Compound; Symmetry; Case; Functional; Remark; Phonon frequency at 50% cumulative lattice thermal conductivity [THz]; MFP below which phonons contribute 50% of the lattice thermal conductivity [nm]
zinc-blende AlAs; F-43m; Co replacing Al (CoAl), charge state -1, 3 unpaired electrons, free-carrier scattering neglected, defect concentration 1 × 10²⁰ cm⁻³, T = 300 K, RTA; PBEsol (partly with r2SCAN force constants) + T-matrix and Boltzmann transport; "the same calculation in r2SCAN missed its lab check on dopants that give free carriers; the defect's scattering is probably a little low; leaves out scattering by the defect's spin or reorientation"; 1.8; 330
zinc-blende Ge₀.₅Si₀.₅; F-43m; N replacing Ge (NGe), ordered structure, charge state -1, off-center N, free-carrier scattering neglected, defect concentration 1 × 10²⁰ cm⁻³, 300 K, RTA; r2SCAN + T-matrix and Boltzmann transport; "this method missed its lab check on dopants that give free carriers; the real, disordered material conducts heat much less well; its structure depends on the supercell's size"; 1.4; 190
wurtzite ZnO; P6₃mc; Fe replacing Zn (FeZn), charge state +1, 5 unpaired electrons, free-carrier scattering neglected, defect concentration 1 × 10²⁰ cm⁻³, T = 300 K, RTA; PBEsol (partly with r2SCAN force constants) + T-matrix and Boltzmann transport; "the same calculation in r2SCAN missed its lab check on dopants that give free carriers; the defect's scattering is probably a little low; leaves out scattering by the defect's spin or reorientation"; 2.0; 140
alpha-Al₂O₃; -; Ag replacing Al (AgAl), q = -2, Ag relaxed off-site, no electron–phonon scattering, defect density 1e20 cm⁻³, T = 300 K, relaxation time approximation; HSE06 (partly with r2SCAN force constants) + T-matrix and Boltzmann transport; "the same calculation in r2SCAN missed its lab check on dopants that give free carriers; the defect's scattering is probably a little low; may not be converged in the phonon mesh"; 5.2; 34
4H-SiC; P63mc; vacancy on C's site, 4H polytype, hexagonal (h) C site, charge +2, no free-carrier scattering, 1e20 defects/cm³, 300 K, relaxation-time approximation; PBEsol (partly with r2SCAN force constants) + T-matrix and Boltzmann transport; "the same calculation in r2SCAN missed its lab check on dopants that give free carriers; the defect's scattering is probably a little low; from a small supercell, whose images affect the defect strongly; a lower structure may have been missed; this charge state may not be the stable one"; 2.6; 1600
zinc-blende GaAs; -; Mo replacing Ga (MoGa), BTE-RTA, T = 300 K, q = -1, n_def = 1e20 cm⁻³, carrier-phonon scattering not included; HSE06 (partly with r2SCAN force constants) + T-matrix and Boltzmann transport; "the same calculation in r2SCAN missed its lab check on dopants that give free carriers; the defect's scattering is probably a little low; the change in the bonds probably reaches beyond the atoms calculated; from a small supercell, whose images affect the defect strongly"; 1.7; 220
C; Fd-3m; Pd on C's site, charge +1, 1 unpaired electron, no free-carrier scattering, 1e20 defects/cm³, 300 K, relaxation-time approximation; PBEsol (partly with r2SCAN force constants) + T-matrix and Boltzmann transport; "the same calculation in r2SCAN missed its lab check on dopants that give free carriers; leaves out scattering by the defect's spin or reorientation; rough, as its spin state depends on the k-points"; 15; 86
cubic InP; F-43m; I replacing P (IP), BTE-RTA, T = 300 K, q = +2, n_def = 1e20 cm⁻³, carrier-phonon scattering not included; PBEsol (partly with r2SCAN force constants) + T-matrix and Boltzmann transport; "the same calculation in r2SCAN missed its lab check on dopants that give free carriers; the defect's scattering is probably a little low"; 0.85; 560
rutile SnO2; P42/mnm; Zr on Sn's site, neutral, 1e20 defects/cm³, 300 K, relaxation-time approximation; r2SCAN + T-matrix and Boltzmann transport; this method missed its lab check; 3.0; 78
zinc-blende AlP; F-43m; N replacing P (NP), BTE-RTA at 300 K, neutral defect density of 1e20 cm^-3; PBEsol (partly with r2SCAN force constants) + T-matrix and Boltzmann transport; the same calculation in r2SCAN missed its lab check; 2.3; 400
wurtzite GaN; -; Ag replacing Ga (AgGa), BTE-RTA, T = 300 K, q = -2, n_def = 1e20 cm⁻³, carrier-phonon scattering not included; PBEsol (partly with r2SCAN force constants) + T-matrix and Boltzmann transport; "the same calculation in r2SCAN missed its lab check on dopants that give free carriers; the defect's scattering is probably a little low"; 2.2; 250
cubic BN; -; Al replacing B (AlB), BTE-RTA at 300 K, neutral defect density of 1e20 cm^-3; r2SCAN + T-matrix and Boltzmann transport; this method missed its lab check; 7.1; 390
cubic BAs; -; Cl replacing As (ClAs), neutral defect with 2 unpaired electrons, concentration 1 × 10²⁰ cm⁻³, T = 300 K, RTA; PBEsol (partly with r2SCAN force constants) + T-matrix and Boltzmann transport; "the same calculation in r2SCAN missed its lab check; leaves out scattering by the defect's spin or reorientation; from a small supercell, whose images affect the defect strongly"; 2.5; 250
zinc-blende GaP; F-43m; interstitial H (Hᵢ), BTE-RTA, T = 300 K, q = +1, n_def = 1e20 cm⁻³, carrier-phonon scattering not included; PBEsol (partly with r2SCAN force constants) + T-matrix and Boltzmann transport; "the same calculation in r2SCAN missed its lab check on dopants that give free carriers; the defect's scattering is probably a little low; rough, as an atom is too loosely held to be harmonic"; 2.4; 110
zinc-blende BP; -; F replacing P (FP), q = +1, spin 1/2, with off-center relaxation of F, defects at 1×10²⁶ m⁻³, 300 K, single-mode relaxation-time approximation, phonon-electron scattering omitted; r2SCAN + T-matrix and Boltzmann transport; "this method missed its lab check on dopants that give free carriers; leaves out scattering by the defect's spin or reorientation"; 2.9; 580
rock-salt MgO; -; Cd replacing Mg (CdMg), BTE-RTA at 300 K, neutral defect density of 1e20 cm^-3; r2SCAN + T-matrix and Boltzmann transport; this method missed its lab check; 6.8; 24